{"compound": "the gas-phase dissociative ionization e⁻ + GaH3(PH3) → GaH2(PH3) + H⁺ + 2 e⁻", "method": "ωB97M-V//ωB97X-D3(BJ)", "remark": "not checked against measurements", "thermochemical reaction threshold ΔE(0 K) [eV]": 16.89}
{"compound": "H⁻ production by DEA to gas-phase TeH(SH) with Te(SH) as the neutral fragment", "method": "B2GP-PLYP-D3(BJ)//ωB97X-D3(BJ)", "remark": "not checked against measurements", "thermochemical reaction threshold ΔE(0 K) [eV]": 1.96}
{"compound": "gas-phase dissociative electron attachment e⁻ + SnH3(SiMe3) → SnH2(SiMe3)⁻ + H", "method": "ωB97M-V//ωB97X-D3(BJ)", "remark": "not checked against measurements", "thermochemical reaction threshold ΔE(0 K) [eV]": 1.27}
{"compound": "reaction SCl3(g) + e⁻ → SCl2⁺(g) + Cl⁻(g) + e⁻", "method": "PBE0-D3(BJ)//ωB97X-D3(BJ)", "remark": "not checked against measurements", "thermochemical reaction threshold ΔE(0 K) [eV]": 6.74}
{"compound": "gas-phase dissociative electron attachment e⁻ + acnac → CH3C(O)CHC(CH3)NCH2⁻ + H", "system": "parent molecule: the neutral radical of the 4-methylamino-3-penten-2-onato ligand", "method": "B2GP-PLYP-D3(BJ)//ωB97X-D3(BJ)", "remark": "not checked against measurements", "thermochemical reaction threshold ΔE(0 K) [eV]": 1.03}
{"compound": "F-loss channel forming HfF3(NH3)⁻ in DEA to gaseous HfF4(NH3)", "method": "PBE0-D3(BJ)//ωB97X-D3(BJ)", "remark": "not checked against measurements", "thermochemical reaction threshold ΔE(0 K) [eV]": 6.25}
{"compound": "the gas-phase dissociative electron attachment e⁻ + AsCl3 → AsCl2⁻ + Cl", "method": "CCSD(T)//ωB97X-D3(BJ)", "remark": "not checked against measurements; a ground state's spin is unsure", "thermochemical reaction threshold ΔE(0 K) [eV]": 1.33}
{"compound": "gas-phase dissociative electron attachment e⁻ + AlMe2(vinyl) → AlMe2⁻ + C2H3", "method": "CCSD(T)//ωB97X-D3(BJ)", "remark": "not checked against measurements", "thermochemical reaction threshold ΔE(0 K) [eV]": 2.97}
{"compound": "gas-phase dissociative ionization e⁻ + WO2(OMe) → WO2⁺ + OCH3 + 2 e⁻", "method": "CCSD(T)//ωB97X-D3(BJ)", "remark": "not checked against measurements", "thermochemical reaction threshold ΔE(0 K) [eV]": 13.53}
{"compound": "loss of neutral SiH3 on electron ionization of gas-phase Zn(SiH3) to leave Zn⁺ and 2 free electrons", "method": "ωB97M-V//ωB97X-D3(BJ)", "remark": "not checked against measurements", "thermochemical reaction threshold ΔE(0 K) [eV]": 10.06}
{"compound": "gas-phase dissociative electron attachment e⁻ + ZrMeCl3 → ZrCl3⁻ + CH3", "method": "CCSD(T)//ωB97X-D3(BJ)", "remark": "not checked against measurements; a ground state's spin is unsure", "thermochemical reaction threshold ΔE(0 K) [eV]": 1.54}
{"compound": "the gas-phase dissociative electron attachment e⁻ + CClBrI2 → CBrI2 + Cl⁻", "method": "r²SCAN-D4//ωB97X-D3(BJ)", "remark": "not checked against measurements", "thermochemical reaction threshold ΔE(0 K) [eV]": -0.93}